Ca3MgMnO6 (R-3c), at 600 K | r2SCAN+U | median mean free path of heat-carrying phonons 11 nm | median group velocity of heat-carrying phonons 4.2 km s⁻¹ | κ-weighted median phonon relaxation time 2.0 ps
sodium iron trifluoride (NaFeF3) (Cmcm, orthorhombic), at 300 K | r2SCAN+U | median mean free path of heat-carrying phonons 3.6 nm | median group velocity of heat-carrying phonons 2.5 km s⁻¹ | κ-weighted median phonon relaxation time 1.4 ps
hexalithium uranate (Li6UO6) (R-3m, rhombohedral), at 300 K | r2SCAN | median mean free path of heat-carrying phonons 55 nm | median group velocity of heat-carrying phonons 3.2 km s⁻¹ | κ-weighted median phonon relaxation time 16 ps
Sr2Pt3O9 (I23, cubic), at 600 K | r2SCAN | median mean free path of heat-carrying phonons 25 nm | median group velocity of heat-carrying phonons 2.4 km s⁻¹ | κ-weighted median phonon relaxation time 9.6 ps
Ba2Zn2AsPO (Cm), at 300 K | r2SCAN | median mean free path of heat-carrying phonons 33 nm | median group velocity of heat-carrying phonons 2.2 km s⁻¹ | κ-weighted median phonon relaxation time 12 ps
zinc-blende ZnTe, at 300 K | r2SCAN+rVV10 | median mean free path of heat-carrying phonons 470 nm | median group velocity of heat-carrying phonons 2.1 km s⁻¹ | κ-weighted median phonon relaxation time 250 ps
Ba3CoSb2O9 (P-3m1), at 300 K | r2SCAN+U | median mean free path of heat-carrying phonons 33 nm | median group velocity of heat-carrying phonons 3.1 km s⁻¹ | κ-weighted median phonon relaxation time 8.7 ps
inverse spinel magnesium gallate (P4_122, tetragonal), at 300 K | r2SCAN | median mean free path of heat-carrying phonons 250 nm | median group velocity of heat-carrying phonons 4.6 km s⁻¹ | κ-weighted median phonon relaxation time 43 ps
Ni2Sc2O7 (Fd-3m, cubic), at 300 K | r2SCAN+U | median mean free path of heat-carrying phonons 77 nm | median group velocity of heat-carrying phonons 5.0 km s⁻¹ | κ-weighted median phonon relaxation time 13 ps
KCuS (Pnma, orthorhombic), at 300 K | r2SCAN+rVV10 | median mean free path of heat-carrying phonons 13 nm | median group velocity of heat-carrying phonons 1.7 km s⁻¹ | κ-weighted median phonon relaxation time 7.7 ps
SrMnSi2O6 (C2/c, monoclinic), at 600 K | r2SCAN+U | median mean free path of heat-carrying phonons 4.1 nm | median group velocity of heat-carrying phonons 3.0 km s⁻¹ | κ-weighted median phonon relaxation time 1.6 ps
SrY2S4 (Pnma, orthorhombic), at 600 K | r2SCAN | median mean free path of heat-carrying phonons 11 nm | median group velocity of heat-carrying phonons 2.6 km s⁻¹ | κ-weighted median phonon relaxation time 3.4 ps